crystal, case, functional, remark, result
C11b WSi2 with Mo substituted on W sites at the (114)[1-10] symmetric tilt grain boundary, solute coverage of one atom per 0.82 nm², PBEsol, not checked against measurements, Rice-Wang change in the work of separation per solute atom (negative if embrittling) (solute at its most stable site on either fracture surface) -0.01 eV
Mn substituting for Co at the Σ9 (221)[1-10] symmetric tilt grain boundary in fluorite CoSi2, one solute atom per 1.27 nm², RPBE, "not checked against measurements; a lower, rearranged form isn't counted; the fracture surfaces are metastable", Rice-Wang change in the work of separation per solute atom (negative if embrittling) (solute left where the cleavage finds it) 0.30 eV
nickel at the Σ27 (115)[1-10] symmetric tilt boundary in face-centered cubic copper, solute coverage of one atom per 1.00 nm², RPBE, only its sign in r2SCAN was checked against measurements, Rice-Wang change in the work of separation per solute atom (negative if embrittling) (solute at its most stable site on either fracture surface) 0.02 eV
P at the coincidence interface of Cu(111) with C-terminated 3C-SiC(-1-1-1), "one solute atom per 0.72 nm², matched at 13:9 surface cells, rotated by 13.9°, SiC strained by -1.4% and -1.4%", r2SCAN, "this method missed its lab check; an idealized interface, with no sites tried inside the SiC", Rice-Wang change in the work of separation per solute atom (negative if embrittling) (solute on the Cu fracture surface) -0.14 eV; change in the work of separation per area (solute on the Cu fracture surface) -0.03 J/m²